Crystal & System & Theory & Average Z*$_{Born}$(Hf) [e] & Average Z*$_{Born}$(Zr) [e] & Average Z*$_{Born}$(O) [e] \\
\hline
t-phase (P42/nmc) Hf$_{0.5}$Zr$_{0.5}$O$_{2}$ with an uncompensated O-vacancy concentration of 3.12% of O sites & clamped to the polar phase's (001) plane at -2% biaxial strain, in its own lowest orientation, one quasi-random Hf16Zr16O62 cell & r²SCAN+rVV10 & 5.40 & 5.13 & -2.72 \\